DFT results

crystal  symmetry  functional  result
CoIr3  Pm-3m  r2SCAN  states at the Fermi level 0.90 per eV per atom
Fe6GaGe  P-6m2  r2SCAN  colour CIELAB (L*) 80; colour CIELAB (a*) 0.00; colour CIELAB (b*) 1; colour CIELAB (C*) 1
Sc2Mg2Cu3  R-3m  r2SCAN  unscreened plasma energy of free electrons 3.67 eV; least unscreened plasma energy over polarisations 3.40 eV; lowest plasmon 11.19 eV; plasmonic quality −ε1/ε2 at 633 nm 0.57; sunlight absorbed by an opaque piece 37 %; daylight through a 10 nm film 38 %
FrIBr2  R-3m  r2SCAN+rVV10  field gradient Vzz (Fr) 9.86 ×10²¹ V/m²; field gradient's asymmetry (Fr) 0.00; field gradient Vzz (I) 162 ×10²¹ V/m²; field gradient's asymmetry (I) 0.00; quadrupole coupling size (I) 2702 MHz; highest NQR line (I) 811 MHz
Ti8MnGe2  Immm  r2SCAN  plasma frequency 1.86 eV; rms Fermi velocity 1.81 ×10⁵ m/s; resistivity times mean free path 28.5 ×10⁻¹⁶ Ω m²; lowest plasma frequency 1.44 eV; highest plasma frequency 2.39 eV; resistivity times mean free path along best axis 18.9 ×10⁻¹⁶ Ω m²
NaIn2NpBr6  R3  r2SCAN+U  formation energy -1.4 eV/atom
CoMnO4  P-1  r2SCAN with spin–orbit coupling  magnetic anisotropy constant 0.56 MJ/m³; magnetic anisotropy energy 0.093 meV per magnetic atom
Nd3Ag4Sn4  Immm  r2SCAN  colour CIELAB (L*) 75; colour CIELAB (a*) 0.00; colour CIELAB (b*) -3; colour CIELAB (C*) 3